1. Fe₂PtPd [P4/mmm], biaxial ε∥ = +2.4%, (001) plane: TPSS D(E) averaged from about 0.2 eV below to about 0.2 eV above EF 0.742 states/eV per atom, avg. Fermi velocity vF 3.981 10⁵ m/s, spin polarisation of the electronic states near the Fermi level -65.07 %, highest spin magnetic moment among all atomic sites 3.048 μB
2. NiAlGe [F-43m], at 4 GPa: DFT-r2SCAN cell volume per atom 14.2 A^3/atom
3. Nb₃SnS₈ [P3̄m1]: LDA (VWN) (remark: doubtful: it includes the strain energy of another functional's geometry) mixing energy relative to SnS₂ and NbS₂ in the P3̄m1 structure 87.85 meV/atom
4. RhCu₂Ga [P4/mmm], under uniaxial strain of +3% in the [110] direction: OFR2 cell volume per atom 12.7 A^3/atom